According to RPBE//r²SCAN+rVV10, the etch step *AlCl + *OH + HF(g) + HF(g) → *AlCl-F + HF(g) + H2O(g) (HF turning OH into H2O, with a second HF as the proton's relay) on chlorinated α-Al2O3(0001) surface with 5.1 terminal Cl/nm² and 5.1 bridging OH/nm² (1.37 nm² slab model) (remark: not checked against measurements) has an activation barrier relative to the adsorbed reactants of 1.36 eV and an E(TS) − E(separated reactants) of 1.28 eV.

At the HSE06-D3(BJ)//r²SCAN+rVV10 with a ωB97M-V cluster correction level, the etch step (*O)Si(CH3)3 + HCl(g) → *OH + SiCl(CH3)3(g) (HCl breaking the last Si-O back bond) on low-cristobalite SiO2(101) carrying 4.9 single silanol (≡Si–OH) sites per nm² (1.63 nm² slab model) (remark: r2SCAN+rVV10 missed its lab check on barriers) shows an activation barrier relative to the adsorbed reactants of 1.13 eV, an E(TS) − E(separated reactants) of 0.94 eV, an E(TS) − E(adsorbed products) of 1.13 eV and a ΔE_overall (maximum of later-state minus earlier-state energy, incl. desorption) of 1.13 eV.